Calculated properties

[GGA-PBEsol] orthorhombic Cr2 Ga1 S8 Ti2 (Imm2), neutral Ti vacancy, 26-atom supercell, elemental reference states: defect formation energy = 5.11 eV
[r²SCAN+D3(BJ)] rhombohedral Al1 As5 B2 Ga2 (R3m), neutral As vacancy (next to 3 Al and 1 Ga), 30-atom supercell, elemental reference states (remark: doubtful: it includes the strain energy of another functional's geometry): defect formation energy = 3.14 eV
[GGA-PBEsol] hexagonal Au1 Ge1 Hf4 N2 (P6̄m2), neutral Au vacancy, 32-atom supercell, elemental reference states: defect formation energy = 2.47 eV
[SevenNet-l3i5 (machine-learned potential)] rhombohedral Cd1 Ge1 In2 O6 (R3), neutral antisite In on the Ge sublattice, 40-atom supercell, elemental reference states: defect formation energy = 1.64 eV
[r²SCAN] SnS (P21/m), neutral S vacancy, 32-atom cell, Sn-rich (remark: doubtful: it includes the strain energy of another functional's geometry): defect formation energy = 1.21 eV
[PET-OMat-S (machine-learned potential)] triclinic Cd5 Hg1 Mg1 Te7 (P1), neutral antisite Hg on the Cd sublattice (site 2 of 5), 28-atom supercell, elemental reference states: defect formation energy = 0.63 eV
[optPBE-vdW] tetragonal Fe8 Pt1 (I4/mmm), neutral antisite Pt on the Fe sublattice (next to 12 Fe and 2 Pt), Fe-rich environment, 27 atoms per supercell (remark: doubtful: it includes the strain energy of another functional's geometry): defect formation energy = 0.39 eV
[HSE] monoclinic Cs1 Cu2 Sc3 Te6 (C2/m), neutral Cu vacancy, 36-atom supercell, elemental reference states (remark: doubtful: it includes the strain energy of another functional's geometry): defect formation energy = 0.90 eV
[PET-OMat-S (machine-learned potential)] Ca2SnS4 (Ama2), neutral Sn-on-Ca antisite (5-fold site), 28-atom cell, from the pure elements: defect formation energy = 3.50 eV
[HSE] hexagonal Co3 Ru3 W2 (P6̄m2), neutral antisite W on the Co sublattice, 24-atom supercell, elemental reference states (remark: doubtful: it includes the strain energy of another functional's geometry): defect formation energy = 0.29 eV
[PET-OMat-S (machine-learned potential)] CsK2Cu3Sb2 (R-3m), neutral K-on-Cs antisite, 32-atom cell, from the pure elements: defect formation energy = 0.13 eV
[HSE] triclinic C6 N1 Nb2 Ti5 (P1), neutral Ti vacancy (site 5 of 5), 28-atom supercell, elemental reference states (remark: doubtful: it includes the strain energy of another functional's geometry): defect formation energy = 7.42 eV
[SevenNet-l3i5 (machine-learned potential)] YSc3In3N7 (Cm), neutral In vacancy (site 1 of 3), 42-atom cell, from the pure elements: defect formation energy = 2.38 eV
[GGA-PBEsol] rhombohedral Mo2 Nb2 W3 (R3̄m), neutral W vacancy (next to 1 Mo, 3 Nb and 4 W), 28-atom supercell, elemental reference states: defect formation energy = 4.21 eV
[HSE] tetragonal ordered Sn₀.₂Si₀.₈ (I4̄m2), neutral antisite Si on the Sn sublattice, Sn-rich environment, 30 atoms per supercell (remark: doubtful: it includes the strain energy of another functional's geometry): defect formation energy = -0.54 eV
[HSE] orthorhombic Cd2 Hg1 S2 Te1 (Imm2), neutral antisite S on the Te sublattice, 30-atom supercell, elemental reference states (remark: doubtful: it includes the strain energy of another functional's geometry): defect formation energy = -0.13 eV
[r²SCAN] Al7P2As5 (I-4m2), neutral Al-on-As antisite (site 2 of 3), 70-atom cell, from the pure elements: defect formation energy = 4.24 eV
[r²SCAN] tetragonal Pd1 Ta1 Zn2 (P4/mmm), neutral antisite Zn on the Ta sublattice, 32-atom supercell, elemental reference states: defect formation energy = 0.43 eV
[HSE] tetragonal Ir1 O1 Ti3 (I4/mcm), neutral O vacancy, 30-atom supercell, elemental reference states (remark: doubtful: it includes the strain energy of another functional's geometry): defect formation energy = 5.76 eV
[r²SCAN] cubic Mg1 N1 Sc3 (Pm3̄m), neutral Mg vacancy, 35-atom supercell, elemental reference states: defect formation energy = 2.43 eV
[r²SCAN+D4] monoclinic Sb8 Te3 (C2/m), neutral N interstitial, Sb-rich environment, 33 atoms per supercell (remark: doubtful: it includes the strain energy of another functional's geometry): defect formation energy = 2.42 eV
[HSE] monoclinic Cd2 Hg1 Mg2 Te5 (C2), neutral antisite Hg on the Cd sublattice, 30-atom supercell, elemental reference states: defect formation energy = 0.67 eV
[LDA] tetragonal Pb7 Se1 Te6 (I4/mmm), neutral Pb vacancy (site 2 of 4), 28-atom supercell, elemental reference states (remark: doubtful: it includes the strain energy of another functional's geometry): defect formation energy = 1.75 eV
[r²SCAN] Zr2PdNiCu2Ga2 (P-4m2), neutral Ni-on-Ga antisite, 32-atom cell, from the pure elements: defect formation energy = 1.25 eV
[GGA-PBEsol] rhombohedral ordered GaP₀.₆₂₅As₀.₃₇₅ (R3m), neutral antisite As on the Ga sublattice (site 2 of 8), 48-atom supercell, elemental reference states: defect formation energy = 2.27 eV
[HSE] Sr5Ga5Bi (P-6m2), neutral Bi-on-Ga antisite (12-fold site), 33-atom cell, from the pure elements (remark: doubtful: it includes the strain energy of another functional's geometry): defect formation energy = 0.87 eV
[GGA-PBEsol] orthorhombic ordered NbAs₀.₃₇₅P₀.₆₂₅ (Amm2), neutral P vacancy (site 1 of 4), 32-atom supercell, elemental reference states: defect formation energy = 4.50 eV
[rVV10] monoclinic ordered PbS₀.₇₅Se₀.₂₅ (P2/m), neutral S vacancy (site 2 of 3), 32-atom supercell, elemental reference states: defect formation energy = 2.47 eV
[BLYP] tetragonal Cu1 Sc4 Zr1 (P4/mmm), neutral Cu self-interstitial, 24-atom supercell, elemental reference states (remark: doubtful: it includes the strain energy of another functional's geometry): defect formation energy = 0.49 eV
[SG4] monoclinic Au8 Bi1 Cu4 (C2/m), neutral antisite Bi on the Au sublattice (site 2 of 4), 26-atom supercell, elemental reference states (remark: doubtful: it includes the strain energy of another functional's geometry): defect formation energy = -0.12 eV
[r²SCAN] cubic Cu2 Zn1 Zr1 (Fm3̄m), neutral Zr vacancy, 32-atom supercell, elemental reference states: defect formation energy = 1.89 eV
[r²SCAN] orthorhombic As2 Ga3 N1 (Pmm2), neutral antisite As on the Ga sublattice (site 1 of 4), 24-atom supercell, elemental reference states: defect formation energy = 1.62 eV